DFT results

bare Cu(111), ordered monolayer of the carboxylic acid C9H18O2 (R-COOH → RCOO* + ½ H2, R = octyl), 3.64 molecules per nm², 1 per cell by rev-vdW-DF2 → n(gauche) for the tail bonds 0 per cell, average number of bonds anchoring the adsorbate to the surface 2 per molecule, average O–Cu bond length (molecule–surface) 2.00 Å
adsorbate-free α-Al2O3(0001), ordered monolayer of the phosphonic acid C8H19O3P (R-PO(OH)2 → RPO3H* + H*, R = octyl, H* on a surface anion), 3.41 molecules per nm², 2 per cell by rev-vdW-DF2 (remark: protons moved, so the layer isn't quite the equation's product; includes a rearrangement of the surface) → n(gauche) for the tail bonds 0 per cell, average number of bonds anchoring the adsorbate to the surface 2 per molecule, average O–Al bond length (molecule–surface) 1.79 Å
bare m-HfO2(-111) surface, ordered monolayer of the carboxylic acid C11H5F17O2 (R-COOH → RCOO* + H*, R = 1H,1H,2H,2H-perfluorodecyl, H* on a surface anion), 3.44 molecules per nm², 3 per cell by rev-vdW-DF2 → n(gauche) for the tail bonds 1 per cell, average number of bonds anchoring the adsorbate to the surface 2 per molecule, average O–Hf bond length (molecule–surface) 2.23 Å
adsorbate-free Mo(110) surface, ordered monolayer of the sulfonic acid C8H18O3S (R-SO3H → RSO3* + ½ H2, R = octyl), 4.09 molecules per nm², 2 per cell by rev-vdW-DF2 → n(gauche) for the tail bonds 0 per cell, average number of bonds anchoring the adsorbate to the surface 3 per molecule, average O–Mo bond length (molecule–surface) 2.25 Å